Simulation summary

* TaN (space group P6̄m2, hexagonal), Sn interstitial: DFT-r2SCAN (remark: not checked against measurements; it pushes an atom of N off its site) solution energy of Sn relative to bulk Sn 15.06 eV
* Ni₂Al₃ (space group P3̄m1, trigonal), Na substitutional on Al, the lowest of the inequivalent sites: PBEsol on r2SCAN geometries (remark: not checked against measurements) solution energy of Na relative to bulk Na and bulk Al 3.07 eV
* ZrB₂ (space group P6/mmm, hexagonal), Ir substitutional on Zr: PBEsol on r2SCAN geometries (remark: not checked against measurements; may not be converged with the cell's size) solution energy of Ir relative to bulk Ir and bulk Zr 5.49 eV
* RuSi (space group Pm-3m), Ni on Ru's site, rich limits set by the pure elements or spontaneous vacancies, ignoring other compounds: PBEsol on r2SCAN geometries (remark: not checked against measurements) solution energy of Ni under Ru-rich conditions, relative to bulk Ni 0.86 eV, solution energy of Ni under Si-rich conditions, relative to bulk Ni -0.06 eV